DFT results

Calculations on chalcopyrite AlGaAs2 with GFN1-xTB (tight binding) yield a VRH shear modulus G of 29.06 GPa, a VRH Young's modulus of 75.31 GPa, an elastic stiffness constant C11 of 86.93 GPa, an elastic stiffness constant C12 of 48.44 GPa, an elastic stiffness constant C13 of 48.59 GPa and an elastic stiffness constant C33 of 88.05 GPa.